Computed values

Compound  System  Theory  Remark  Log10 of the reaction probability per collision from the gas (300 °C, if the layer doesn't block it)
reaction MoCp(CO)2(NO)* → MoCp(CO)(NO)* + CO* on Mo(110) precovered with 1.1 (Cp) per nm²  periodic surface cell of 1.75 square nanometres  harmonic transition-state theory on RPBE//rev-vdW-DF2  the barrier may be too high, as the path starts above the reactants' lowest state; may be too fast, as any rise to the separated fragments isn't counted  0.0
reaction Ru(C2H5)Cp(CO)2* → Ru(C2H4)Cp(CO)2* + H* on Ru(0001) precovered with 5.0 C2H5 per nm²  periodic surface cell of 1.59 square nanometres  harmonic transition-state theory on RPBE//rev-vdW-DF2  the layer rearranges into a higher form than its reference, and a lower one may exist; the search may have missed a lower arrangement of the layer; may be too fast, as any rise to the separated fragments isn't counted  -42.4